Computed values

Si(001)-(2×1), bare except at the reaction site, reaction PH2* → PH* + H* (decomposition of an adsorbed fragment; the group's H moves to a surface Si atom that is three or more bonds from its site, and its P atom bonds to a surface Si atom that is bonded to its site) at neighbouring atoms of two dimers in one row (Si-PH2 and Si-H), 2.36 nm² surface cell
functional: transition-state theory on r²SCAN+rVV10
remark: this method missed its lab check on barriers; a state with two lone dangling bonds may have a lower, spin-polarized form; the reference surface isn't in its lowest form
log k (base 10, s⁻¹), 400 °C: 7.1
log k (base 10, s⁻¹), 600 °C: 8.2
log k (base 10, s⁻¹), 800 °C: 8.9
log k (base 10, s⁻¹), 1000 °C: 9.4

stepped silicon (001)-(2×1) surface, rebonded SB edge structure, all other surface sites capped by H, reaction Si2H6(g) → SiH3* + SiH3* (dissociative adsorption) at two neighbouring rebonded atoms at a step's foot (bare Ge and bare Ge), 4.73 nm² surface cell
functional: transition-state theory on HSE06-D3(BJ)//r²SCAN+rVV10
remark: r2SCAN+rVV10 missed its lab check on barriers
log k (base 10, s⁻¹) referenced to the adsorbed state, T = 800 °C: 10.4
log k (base 10, s⁻¹) referenced to the adsorbed state, T = 1000 °C: 10.6

α-cristobalite SiO2(101) with 4.9 single silanols per nm², reaction Zr-O-H* + Hf(NMe2)4 → Zr-O-Hf(NMe2)3* + HNMe2 (next cycle's ligand exchange; following O-H* + ZrCl4 → O-ZrCl3* + HCl and then O-ZrCl3* + H2O → O-ZrCl2(OH)* + HCl and then O-ZrCl2(OH)* + H2O → O-ZrCl(OH)2* + HCl and then O-ZrCl(OH)2* + H2O → O-Zr(OH)3* + HCl; the grafted Zr is bonded to one O and one OH of the surface), 1.63 nm² cell
functional: transition-state theory on r²SCAN+rVV10
remark: this method missed its lab check on barriers; a lower path may exist; the products lie above the transition state
log k (base 10, s⁻¹) referenced to the adsorbed state, T = 100 °C: 11.1
log k (base 10, s⁻¹) referenced to the adsorbed state, T = 200 °C: 11.4
log k (base 10, s⁻¹) referenced to the adsorbed state, T = 300 °C: 11.6
log k (base 10, s⁻¹) referenced to the adsorbed state, T = 400 °C: 11.7